Computed values

r²SCAN+rVV10 predicts that SF8(11-20) surface in R-3, #148 (remark: perhaps lowered by a distortion) has a surface energy per unit area of 0.05 J m-2.

r²SCAN predicts that the (110) surface of LuNi4As2 in P42/mnm (no spin) has a surface energy per unit area of 1.55 J m-2.

r²SCAN gives Al4Zn2Au3Pd3(1 0 0) surface in Immm, #71 a surface energy per unit area of 1.05 J m-2.

r²SCAN gives the (131) surface of LaSc3O5 in Cmcm a surface energy per unit area of 1.04 J m-2.